Q: What does HSE06 give for Sn2AgAuPd (P3m1) (remark: without LO-TO splitting)?
A: The top optical phonon is 170 cm⁻¹.

Q: What does PBEsol give for Fe2LaSrO5 (P4/mmm) (remark: without LO-TO splitting)?
A: The top optical phonon is 549 cm⁻¹.

Q: What does PBEsol give for TiCs2ClBr5 (I4mm) (remark: without LO-TO splitting)?
A: The top optical phonon is 317 cm⁻¹.

Task: estimate the AM05 result for TaNa2CsSe4 (I-42m) (remark: without LO-TO splitting).
Answer: top optical phonon 273 cm⁻¹

Task: estimate the LDA result for hexagonal BiK3 (P63/mmc) (under 2 GPa pressure) (remark: without LO-TO splitting).
Answer: top optical phonon 158 cm⁻¹

Q: What does PET-OMat-S (machine-learned potential) give for Al4Ni5W (P4/mmm) (remark: without LO-TO splitting)?
A: The top optical phonon is 328 cm⁻¹.

Q: What does MACE-MPA-0 (machine-learned potential) give for W4C3 (R-3m) (remark: without LO-TO splitting)?
A: The top optical phonon is 526 cm⁻¹.

Q: What does PET-OMat-S (machine-learned potential) give for Mn5Pt6Co (Cmmm) (remark: without LO-TO splitting)?
A: The top optical phonon is 252 cm⁻¹.